The initial uptake of tetrakis(dimethylamido)hafnium after the inhibitor benzaldehyde (100 Pa; a layer with a one-molecule gap in each cell wherever it stays) on bare W(110) vs. amorphous Si3N4 (4.3 nm⁻² NH2, 4.3 nm⁻² NH) (gas-phase precursor at a pressure of 10 Pa) was studied in transition-state theory on r²SCAN+rVV10 (no better than guessing on published processes) (remark: this method missed its lab check on sticking probabilities; first steps on ideal surfaces, not a film's selectivity; one patch of a glass that a learned potential made; the slab has a lower form; this approach missed its lab check on selectivity; uptake on W(110) may be too high), where its log10 of the relative uptake rate on W(110) versus Si3N4 at 150 °C equals 0.8, its log10 of the relative uptake rate on W(110) versus Si3N4 at 250 °C equals 2.3 and its log10 of the relative uptake rate on W(110) versus Si3N4 at 350 °C equals 3.5.